Calculated properties

[PBEsol+DMFT] titanium(III) sulfide (R-3c, rhombohedral): max. long-lived d moment (PM state) = 0.240 μB, maximum instantaneous local moment of a d shell = 1.524 μB, mass enhancement factor = 1.278
[PBEsol+DMFT] SrMn2N3 (Cmcm), -1.5% biaxial strain in the (010) plane: max. long-lived d moment (PM state) = 0.595 μB, maximum instantaneous local moment of a d shell = 1.988 μB, mass enhancement factor = 1.686
[PBEsol+DMFT] W6NiGa (Pm-3), +1.2% biaxial strain in the (110) plane: max. long-lived d moment (PM state) = 0.091 μB, maximum instantaneous local moment of a d shell = 1.101 μB, mass enhancement factor = 1.099
[PBEsol+DMFT] TaPd (P4/nmm, tetragonal), ε_[100] = -2%, uniaxial: max. long-lived d moment (PM state) = 0.011 μB, maximum instantaneous local moment of a d shell = 0.819 μB, mass enhancement factor = 1.008